Computed values

H-passivated Si(100)-2×1 surface made up of H–Si–Si–H dimers, band of the Si-H stretch of SiH bonded to three Si (the lower in wavenumber of 2 such; 3 modes per cell) at the reacting site after the step Si-H* + Hf(MeCp)2Me(OMe) → Si-Hf(MeCp)2(OMe)* + CH4, cell area 1.2 nm² / rev-vdW-DF2 (remark: not checked against measurements; the product may have lower forms) / infrared intensity (per cell, field normal to the surface): 37 km/mol
α-cristobalite SiO2(101) with 4.9 single silanols per nm², band of the rock of CH3 bonded to Si (mixed with the antisymmetric Si-C stretch of CH3 bonded to Si; the 2nd highest in wavenumber of 3 such; 2 modes per cell) at the reacting site before the step O-SiMe3* + InMe3 → O-InMe2* + SiMe4 (earlier: SiMe3(NMe2) binds at O-H and loses NMe2 as HNMe2), 1.6 nm² cell / rev-vdW-DF2 (remark: not checked against measurements) / infrared intensity (per cell, field normal to the surface): 0.2 km/mol
NH2/NH-terminated β-Si3N4(0001) (6.0 NH2 nm⁻², 6.0 NH nm⁻²), band of the symmetric N-H stretch of weakly hydrogen-bonded NH2 bonded to Hf and Si (the higher in wavenumber of 2 such; one mode per cell) at the reacting site after the step N-HfCl2(NH2)* + NH3 → N-HfCl(NH2)2* + HCl (earlier: HfCl4 binds at N-H and loses Cl as HCl, then NH3 replaces the grafted group's Cl with NH2, releasing HCl), cell area 1.5 nm² / PBEsol (remark: not checked against measurements; the product may have lower forms) / infrared intensity (per cell, field normal to the surface): 0.7 km/mol